Relaxed structures from a DFT study of interstitial Ni at the P core of the perfect 60° dislocation in GaP (F-43m)

They can include metastable forms and reference structures, such as a clean host or a free molecule. Learned potentials proposed many of the starting structures, and made any amorphous part.

The defect in the dipole's cell (Ga288NiP288, charge +2), relaxed in r2SCAN:
577
Lattice="18.2202 -18.9769 -0.8794 21.7806 18.9769 0.4988 0 0 15.4207" pbc="T T T"
P 23.855 -0.409 -0.208
P 22.126 -3.557 0.019
Ga 17.651 -2.764 0.005
Ga 24.343 -2.752 0.021
Ga 22.287 -5.926 0.137
P 15.5 -3.61 0.082
P 19.842 -16.203 0.182
Ga 15.503 -15.422 0.235
Ga 22.122 -15.398 0.18
P 22.29 -13.028 0.215
Ga 24.558 -12.262 0.24
Ga 17.863 -12.247 0.237
P 17.906 -9.884 0.241
P 24.617 -9.87 0.222
Ga 20.121 -9.083 0.205
P 20.069 -6.716 0.152
P 26.879 -6.644 0.203
Ga 15.651 -5.969 0.203
P 29.166 -3.291 0.184
P 15.652 -13.064 0.291
Ga 13.543 -9.177 0.33
Ga 26.872 -9.066 0.267
P 13.502 -6.857 0.313
Ga 29.132 -5.753 0.264
Ga 11.283 -3.263 0.347
P 11.33 -9.903 0.468
Ga 31.621 -2.631 0.47
Ga 9.09 -6.152 0.568
P 11.061 -0.986 0.584
P 38.882 -0.417 0.628
P 6.87 -6.794 0.669
P 9.085 -3.849 0.664
P 32.247 -0.309 0.701
Ga 34.558 0.427 0.658
Ga 4.946 -2.749 0.797
P 35.06 2.76 0.796
Ga 33.118 6.76 0.911
P 5.447 -0.413 0.98
Ga 1.154 0.431 1.002
Ga 7.739 0.356 0.961
Ga 30.905 3.81 0.957
P 30.893 6.106 1.012
P 8.456 2.648 1.096
P 28.747 3.007 1.114
Ga 28.662 9.866 1.107
P 10.876 5.782 1.243
Ga 26.498 6.805 1.191
P 13.131 9.09 1.249
P 26.456 9.129 1.205
Ga 10.892 3.341 1.278
P 24.337 5.952 1.307
Ga 13.128 6.67 1.306
P 19.875 9.087 1.333
Ga 15.389 9.883 1.314
Ga 22.09 9.889 1.302
P 15.449 12.274 1.314
P 22.139 12.25 1.326
Ga 24.351 13.066 1.279
Ga 24.468 3.604 1.37
P 17.702 5.929 1.376
Ga 19.921 6.724 1.364
Ga 17.72 13.039 1.35
P 17.913 15.408 1.407
P 24.509 15.425 1.351
Ga 20.196 16.217 1.411
P 15.646 2.741 1.454
P 22.319 2.757 1.466
Ga 17.863 3.565 1.465
P 14.017 -0.481 1.72
P 20.54 -0.414 1.712
P 27.161 -0.336 1.713
Ga 16.156 0.408 1.685
Ga 22.709 0.413 1.683
Ga 20.961 -2.762 1.921
P 18.772 -3.567 1.955
P 25.576 -3.507 1.991
Ga 14.419 -2.839 2.008
Ga 27.831 -2.651 2.041
Ga 29.071 0.874 1.963
Ga 18.778 -15.398 2.118
Ga 21.185 -12.235 2.143
P 21.24 -9.865 2.136
Ga 23.48 -9.079 2.139
P 16.753 -6.74 2.135
P 23.448 -6.699 2.08
Ga 18.945 -5.93 2.073
Ga 25.685 -5.89 2.107
P 16.537 -16.231 2.151
P 18.948 -13.035 2.159
Ga 14.601 -12.254 2.234
P 27.995 -9.907 2.215
Ga 16.812 -9.097 2.175
P 30.265 -6.61 2.222
P 12.396 -3.919 2.234
P 14.622 -9.916 2.262
Ga 12.429 -6.214 2.287
Ga 10.221 -9.173 2.417
Ga 32.555 -5.879 2.357
P 32.712 -3.493 2.404
P 10.204 -6.861 2.466
Ga 35.059 -2.748 2.461
Ga 5.828 -5.984 2.617
Ga 8.082 -2.992 2.616
P 35.568 -0.413 2.576
Ga 37.853 0.405 2.564
P 5.889 -3.641 2.7
Ga 31.361 0.694 2.67
Ga 34.099 3.644 2.742
P 10.787 -0.855 2.802
P 34.175 5.972 2.82
P 8.611 -0.678 2.889
P 2.205 -0.392 2.92
Ga 4.49 0.431 2.941
P 31.898 2.966 2.856
P 5 2.766 2.985
Ga 7.341 3.498 3.022
Ga 29.802 6.831 2.963
P 29.769 9.141 3.015
Ga 27.651 3.764 3.064
P 7.457 5.888 3.056
P 27.607 6.075 3.102
Ga 9.739 6.644 3.142
Ga 25.376 9.91 3.149
Ga 23.234 6.744 3.24
P 23.184 9.096 3.222
Ga 12.007 9.934 3.155
P 25.402 12.251 3.191
P 12.182 2.681 3.281
P 25.573 2.808 3.304
Ga 14.451 3.535 3.346
P 14.312 5.911 3.257
P 21.043 5.931 3.297
Ga 16.556 6.716 3.292
P 16.522 9.092 3.25
Ga 18.764 9.878 3.262
P 18.824 12.247 3.275
Ga 21.064 13.048 3.266
P 21.258 15.411 3.327
Ga 23.501 16.245 3.303
P 19.016 2.76 3.417
Ga 21.203 3.573 3.38
Ga 12.739 0.393 3.498
Ga 19.419 0.413 3.619
Ga 25.986 0.485 3.597
P 17.252 -0.416 3.651
P 23.855 -0.408 3.652
P 22.127 -3.556 3.877
Ga 17.656 -2.764 3.872
Ga 24.344 -2.75 3.878
P 19.849 -16.202 4.035
Ga 22.13 -15.397 4.036
P 20.07 -6.714 4.01
Ga 22.288 -5.925 3.993
P 15.503 -3.604 3.958
P 29.166 -3.29 4.039
Ga 11.2 -3.032 4.003
Ga 15.5 -15.418 4.09
P 15.652 -13.061 4.15
P 22.293 -13.028 4.07
Ga 24.562 -12.263 4.097
Ga 17.862 -12.244 4.093
P 17.907 -9.881 4.099
P 24.619 -9.87 4.077
Ga 20.121 -9.08 4.061
Ga 26.873 -9.064 4.123
P 26.88 -6.643 4.058
Ga 15.652 -5.963 4.067
Ga 29.133 -5.752 4.12
Ga 13.542 -9.166 4.218
P 13.503 -6.843 4.23
P 11.33 -9.895 4.324
Ga 31.62 -2.63 4.325
Ga 9.117 -6.104 4.414
P 6.894 -6.761 4.522
P 9.091 -3.781 4.508
P 38.892 -0.416 4.479
Ga 34.552 0.429 4.512
P 32.243 -0.309 4.556
Ga 4.99 -2.742 4.671
P 35.059 2.761 4.651
P 5.586 -0.416 4.843
Ga 30.906 3.813 4.814
Ga 33.118 6.766 4.768
Ga 1.17 0.43 4.851
Ga 7.932 0.357 4.914
P 30.894 6.109 4.868
P 8.501 2.674 4.961
P 28.748 3.009 4.97
Ga 26.504 6.816 5.047
Ga 28.674 9.892 4.963
P 10.881 5.812 5.101
P 13.135 9.099 5.104
P 26.468 9.144 5.061
Ga 24.363 13.073 5.138
Ga 10.917 3.388 5.162
Ga 24.471 3.61 5.226
P 17.702 5.929 5.232
P 24.343 5.96 5.164
Ga 13.136 6.682 5.165
Ga 19.922 6.725 5.22
P 19.878 9.089 5.189
Ga 15.393 9.889 5.17
Ga 22.094 9.893 5.158
P 15.451 12.278 5.169
P 22.149 12.255 5.182
Ga 17.723 13.042 5.206
P 24.541 15.433 5.211
P 15.638 2.752 5.31
P 22.322 2.761 5.323
Ga 17.86 3.563 5.321
P 17.916 15.41 5.262
Ga 20.201 16.218 5.265
P 13.85 -0.477 5.463
Ga 16.029 0.403 5.494
Ga 22.715 0.417 5.546
P 20.548 -0.412 5.58
P 27.162 -0.335 5.569
P 18.772 -3.565 5.82
P 25.578 -3.506 5.848
Ga 14.351 -2.809 5.841
Ga 20.962 -2.761 5.781
Ga 29.072 0.877 5.82
P 23.449 -6.698 5.935
Ga 18.946 -5.928 5.933
Ga 27.832 -2.65 5.897
P 16.537 -16.232 6.002
Ga 18.777 -15.396 5.967
P 18.949 -13.033 6.012
Ga 21.186 -12.232 5.996
P 21.242 -9.863 5.989
Ga 16.813 -9.092 6.034
Ga 23.481 -9.078 5.993
P 16.754 -6.735 5.997
Ga 25.687 -5.89 5.963
P 12.23 -3.659 6.032
Ga 14.602 -12.255 6.095
P 14.626 -9.917 6.13
P 27.996 -9.902 6.073
P 30.266 -6.609 6.078
Ga 12.363 -6.007 6.115
Ga 32.555 -5.879 6.212
Ga 10.226 -9.145 6.266
P 10.198 -6.829 6.32
P 32.711 -3.492 6.258
Ga 35.057 -2.749 6.313
P 35.564 -0.413 6.426
Ga 37.846 0.406 6.407
Ga 5.847 -5.962 6.479
Ga 8.15 -2.948 6.517
Ga 31.362 0.696 6.527
P 5.943 -3.618 6.573
Ga 34.099 3.645 6.597
P 31.899 2.967 6.711
P 34.175 5.974 6.675
P 2.23 -0.392 6.758
Ga 4.532 0.422 6.777
P 5.011 2.764 6.835
Ga 29.806 6.843 6.817
P 8.799 -0.688 6.856
Ga 7.351 3.498 6.889
Ga 27.653 3.77 6.919
P 7.462 5.889 6.911
P 29.776 9.156 6.869
P 27.611 6.081 6.958
Ga 9.742 6.651 7.007
Ga 12.009 9.936 7.013
Ga 25.381 9.918 7.004
P 25.418 12.261 7.047
P 12.183 2.647 7.117
P 14.31 5.908 7.114
Ga 16.552 6.713 7.147
Ga 23.234 6.746 7.095
P 16.522 9.091 7.105
P 23.188 9.1 7.078
Ga 18.764 9.878 7.117
P 18.826 12.247 7.129
Ga 21.067 13.048 7.119
P 25.576 2.811 7.159
Ga 14.426 3.527 7.199
Ga 21.198 3.571 7.236
P 21.042 5.93 7.152
P 21.264 15.411 7.178
Ga 23.51 16.247 7.153
Ga 12.652 0.299 7.307
P 19.007 2.76 7.273
P 17.181 -0.411 7.469
P 23.86 -0.407 7.509
Ga 19.369 0.408 7.456
Ga 25.99 0.488 7.454
P 22.129 -3.556 7.734
Ga 17.617 -2.756 7.713
Ga 24.346 -2.75 7.734
Ga 22.29 -5.925 7.849
P 15.457 -3.587 7.794
P 19.845 -16.203 7.881
Ga 15.503 -15.424 7.944
Ga 22.126 -15.394 7.88
P 22.293 -13.025 7.92
Ga 24.561 -12.259 7.949
Ga 17.865 -12.245 7.948
P 24.619 -9.867 7.931
Ga 20.124 -9.082 7.916
P 20.073 -6.715 7.865
P 26.881 -6.643 7.916
Ga 15.633 -5.944 7.914
P 29.167 -3.29 7.895
P 15.656 -13.068 8.004
P 17.91 -9.883 7.954
Ga 13.521 -9.109 8.048
Ga 26.874 -9.065 7.982
P 13.46 -6.768 8.036
Ga 29.133 -5.752 7.976
Ga 11.194 -2.941 8.036
P 10.691 -0.672 7.995
P 11.327 -9.885 8.172
Ga 31.62 -2.631 8.18
Ga 9.1 -6.125 8.282
P 38.88 -0.418 8.318
P 6.882 -6.778 8.384
P 9.102 -3.831 8.398
P 32.246 -0.309 8.411
Ga 34.555 0.428 8.366
Ga 4.981 -2.742 8.529
P 35.06 2.761 8.505
Ga 33.12 6.775 8.619
P 5.53 -0.42 8.721
Ga 1.149 0.431 8.673
Ga 30.907 3.817 8.668
P 30.896 6.114 8.721
Ga 7.875 0.342 8.764
P 8.486 2.66 8.826
P 28.75 3.011 8.824
Ga 28.667 9.882 8.82
Ga 26.5 6.812 8.902
P 26.463 9.137 8.916
Ga 10.904 3.351 8.991
P 10.879 5.793 8.954
P 24.339 5.956 9.018
Ga 13.128 6.675 9.019
P 13.132 9.094 8.96
P 19.876 9.087 9.044
Ga 15.39 9.885 9.024
Ga 22.092 9.891 9.013
P 15.449 12.275 9.024
P 22.147 12.252 9.037
Ga 24.362 13.07 8.992
Ga 24.467 3.606 9.081
P 17.698 5.925 9.088
Ga 19.918 6.722 9.075
Ga 17.721 13.04 9.059
P 17.913 15.408 9.113
P 24.536 15.428 9.065
Ga 20.196 16.216 9.111
P 15.627 2.743 9.164
P 22.318 2.758 9.177
Ga 17.847 3.558 9.177
P 13.856 -0.486 9.329
P 20.525 -0.413 9.417
P 27.166 -0.334 9.425
Ga 16.02 0.392 9.364
Ga 22.699 0.413 9.392
Ga 20.948 -2.761 9.627
P 18.757 -3.563 9.657
P 25.579 -3.506 9.703
Ga 14.351 -2.801 9.715
Ga 29.075 0.878 9.675
Ga 18.78 -15.401 9.819
Ga 21.187 -12.236 9.85
P 21.243 -9.866 9.844
Ga 23.481 -9.079 9.849
P 16.745 -6.733 9.838
P 23.45 -6.699 9.79
Ga 18.938 -5.926 9.78
Ga 25.687 -5.89 9.819
Ga 27.834 -2.65 9.753
P 16.54 -16.237 9.856
P 18.951 -13.038 9.866
Ga 14.598 -12.244 9.935
P 27.995 -9.914 9.93
Ga 16.809 -9.09 9.881
P 30.265 -6.612 9.934
P 14.616 -9.902 9.954
Ga 12.369 -6.042 9.992
P 12.257 -3.713 9.957
Ga 10.226 -9.162 10.125
Ga 32.554 -5.881 10.067
P 32.711 -3.494 10.113
P 10.199 -6.854 10.179
Ga 35.057 -2.75 10.167
Ga 5.84 -5.967 10.336
P 35.569 -0.415 10.28
Ga 37.854 0.401 10.261
P 5.931 -3.625 10.432
Ga 8.14 -2.961 10.372
Ga 31.366 0.697 10.381
Ga 34.101 3.647 10.45
P 34.174 5.977 10.526
P 2.149 -0.392 10.598
Ga 4.406 0.439 10.588
P 31.9 2.969 10.564
P 4.986 2.764 10.684
Ga 7.332 3.505 10.736
Ga 29.804 6.837 10.672
P 29.773 9.146 10.725
P 8.728 -0.683 10.761
Ga 27.652 3.766 10.773
P 7.453 5.892 10.763
P 27.609 6.076 10.812
Ga 9.74 6.633 10.86
Ga 23.231 6.743 10.95
P 23.185 9.097 10.933
Ga 12.006 9.931 10.868
Ga 25.377 9.914 10.86
P 25.411 12.257 10.904
P 12.169 2.636 10.97
P 25.574 2.808 11.013
P 14.303 5.898 10.969
P 21.04 5.928 11.007
Ga 16.546 6.707 11.002
P 16.518 9.085 10.96
Ga 18.759 9.873 10.971
P 18.82 12.242 10.983
Ga 21.059 13.044 10.972
P 21.249 15.407 11.03
Ga 23.489 16.24 11
P 19.005 2.756 11.126
Ga 14.419 3.516 11.053
Ga 21.195 3.569 11.09
Ga 12.645 0.301 11.169
P 17.198 -0.419 11.324
Ga 19.378 0.406 11.311
Ga 25.985 0.485 11.304
P 23.853 -0.409 11.356
P 15.478 -3.6 11.648
P 22.123 -3.557 11.581
Ga 17.631 -2.762 11.569
Ga 24.341 -2.751 11.585
P 19.841 -16.204 11.741
Ga 22.121 -15.397 11.737
P 20.068 -6.715 11.714
Ga 22.286 -5.926 11.701
Ga 15.504 -15.423 11.795
P 15.653 -13.064 11.847
P 22.291 -13.028 11.778
Ga 24.558 -12.26 11.804
Ga 17.864 -12.247 11.8
P 17.907 -9.884 11.802
P 24.618 -9.868 11.787
Ga 20.121 -9.082 11.768
Ga 26.873 -9.067 11.835
P 26.88 -6.645 11.77
Ga 15.641 -5.956 11.768
Ga 29.133 -5.753 11.831
P 29.168 -3.291 11.75
Ga 13.532 -9.15 11.898
P 13.485 -6.822 11.884
Ga 11.178 -2.99 11.92
P 10.664 -0.691 11.9
P 11.328 -9.898 12.03
Ga 31.622 -2.63 12.035
Ga 9.099 -6.154 12.134
P 6.876 -6.79 12.238
P 38.874 -0.42 12.184
Ga 34.56 0.427 12.221
P 9.083 -3.862 12.25
P 32.25 -0.309 12.265
Ga 4.944 -2.757 12.373
P 35.061 2.761 12.358
P 5.352 -0.415 12.521
Ga 7.608 0.335 12.55
Ga 1.141 0.431 12.547
Ga 30.906 3.811 12.522
Ga 33.119 6.764 12.476
P 30.895 6.107 12.576
P 8.426 2.624 12.665
P 28.749 3.006 12.678
Ga 28.663 9.872 12.673
Ga 10.872 3.299 12.844
P 10.87 5.76 12.815
Ga 26.498 6.806 12.756
P 13.128 9.083 12.816
P 26.458 9.131 12.771
Ga 24.347 13.062 12.845
Ga 24.467 3.604 12.935
P 17.695 5.919 12.942
P 24.337 5.953 12.873
Ga 13.119 6.66 12.873
Ga 19.915 6.718 12.93
P 19.871 9.082 12.898
Ga 15.386 9.879 12.879
Ga 22.086 9.886 12.867
P 22.136 12.246 12.891
P 15.446 12.27 12.879
Ga 17.718 13.037 12.914
P 24.507 15.419 12.917
P 15.627 2.731 13.017
P 22.318 2.757 13.03
Ga 17.848 3.552 13.031
P 17.909 15.405 12.97
Ga 20.191 16.214 12.969
P 13.871 -0.508 13.205
Ga 16.04 0.381 13.215
Ga 22.707 0.413 13.246
P 20.538 -0.416 13.27
P 27.161 -0.336 13.277
P 18.769 -3.567 13.513
Ga 20.958 -2.763 13.482
Ga 29.073 0.873 13.527
P 23.447 -6.699 13.644
Ga 18.944 -5.93 13.635
P 25.575 -3.507 13.555
Ga 14.38 -2.824 13.571
Ga 27.831 -2.651 13.606
P 16.537 -16.231 13.713
Ga 18.778 -15.401 13.68
P 18.948 -13.037 13.722
Ga 21.185 -12.236 13.706
P 21.24 -9.865 13.699
Ga 16.814 -9.098 13.736
Ga 23.479 -9.079 13.704
P 16.753 -6.741 13.693
Ga 25.684 -5.891 13.672
Ga 14.603 -12.262 13.79
P 14.626 -9.926 13.808
P 27.994 -9.914 13.782
P 30.265 -6.613 13.788
Ga 12.388 -6.118 13.827
P 12.306 -3.798 13.772
Ga 32.554 -5.881 13.922
Ga 10.224 -9.176 13.983
P 10.198 -6.867 14.037
P 32.712 -3.494 13.969
Ga 35.059 -2.749 14.025
P 35.569 -0.414 14.14
Ni 10.505 -0.333 14.093
Ga 37.853 0.404 14.126
Ga 5.822 -5.987 14.184
Ga 8.1 -2.989 14.195
Ga 31.364 0.693 14.235
P 5.898 -3.649 14.277
Ga 34.1 3.642 14.306
P 8.457 -0.687 14.434
P 31.899 2.965 14.42
P 34.175 5.97 14.383
P 2.155 -0.393 14.476
Ga 4.416 0.439 14.484
P 4.983 2.765 14.546
Ga 29.802 6.83 14.527
Ga 7.327 3.502 14.58
Ga 27.651 3.762 14.627
P 7.451 5.889 14.62
P 29.77 9.139 14.579
P 27.607 6.072 14.667
Ga 9.737 6.634 14.707
Ga 12.005 9.93 14.721
Ga 25.371 9.905 14.714
P 12.175 2.586 14.849
P 14.303 5.892 14.823
Ga 23.231 6.74 14.804
P 16.517 9.083 14.815
P 23.18 9.092 14.787
Ga 18.758 9.872 14.826
P 18.818 12.241 14.839
P 25.396 12.246 14.757
Ga 21.056 13.043 14.829
P 25.573 2.807 14.868
Ga 14.425 3.509 14.907
Ga 21.198 3.569 14.944
P 21.04 5.927 14.861
Ga 16.547 6.704 14.856
P 21.243 15.406 14.889
Ga 23.481 16.24 14.859
P 19.01 2.755 14.98
P 17.223 -0.42 15.18
Ga 12.882 0.3 15.17
Ga 19.398 0.405 15.163
Ga 25.986 0.484 15.16
